First-principles data

r²SCAN run on Cu3Au-type HfPt3 finished: surface energy weighted by Wulff facet area fractions = 2.02 J m⁻², flatness of the Wulff construction = 1, elongation of the equilibrium crystal shape = 1, equilibrium morphology sphericity = 0.91, formation energy of a 5 nm nanoparticle = -0.877 eV atom⁻¹
r²SCAN+D4 run on Sb2Te3 (space group Pnma) finished: surface energy weighted by Wulff facet area fractions = 0.24 J m⁻², surface area fraction of the dominant form on the equilibrium crystal shape = 36 %, flatness of the Wulff construction = 1.42, elongation of the equilibrium crystal shape = 1.64, equilibrium morphology sphericity = 0.86, formation energy of a 5 nm nanoparticle = -0.028 eV atom⁻¹
r²SCAN run on O3PtSr (space group #61) finished: surface energy weighted by Wulff facet area fractions = 0.78 J m⁻², surface area fraction of the dominant form on the equilibrium crystal shape = 48 %, flatness of the Wulff construction = 1.11, elongation of the equilibrium crystal shape = 3.23, equilibrium morphology sphericity = 0.78, formation energy of a 5 nm nanoparticle = -1.604 eV atom⁻¹
r²SCAN run on Ta8N13 (space group Pmm2) finished: surface energy weighted by Wulff facet area fractions = 1.41 J m⁻², surface area fraction of the dominant form on the equilibrium crystal shape = 44 %, flatness of the Wulff construction = 1.12, elongation of the equilibrium crystal shape = 1, equilibrium morphology sphericity = 0.89, formation energy of a 5 nm nanoparticle = -1.084 eV atom⁻¹
r²SCAN run on Fe19Ga3GeTe4 (space group #25) finished: surface energy weighted by Wulff facet area fractions = 0.98 J m⁻², flatness of the Wulff construction = 1.02, elongation of the equilibrium crystal shape = 1.53, formation energy of a 5 nm nanoparticle = 0.109 eV atom⁻¹
r²SCAN+rVV10 run on InPtTe (space group #61) finished: surface energy weighted by Wulff facet area fractions = 0.99 J m⁻², surface area fraction of the dominant form on the equilibrium crystal shape = 23 %, flatness of the Wulff construction = 1.22, elongation of the equilibrium crystal shape = 1.08, equilibrium morphology sphericity = 0.95, formation energy of a 5 nm nanoparticle = -0.362 eV atom⁻¹
r²SCAN run on BLi2Ni2 (space group #127), face: (0 0 1) (remark: with most of the surface rearranged) finished: surface energy weighted by Wulff facet area fractions = 1.24 J m⁻², surface area fraction of the dominant form on the equilibrium crystal shape = 49 %, flatness of the Wulff construction = 2.26, elongation of the equilibrium crystal shape = 1, equilibrium morphology sphericity = 0.84, formation energy of a 5 nm nanoparticle = -0.070 eV atom⁻¹
r²SCAN run on Bi3ClO4 (space group #197) (remark: with most of the surface rearranged) finished: surface energy weighted by Wulff facet area fractions = 0.38 J m⁻², flatness of the Wulff construction = 1, elongation of the equilibrium crystal shape = 1, formation energy of a 5 nm nanoparticle = -1.244 eV atom⁻¹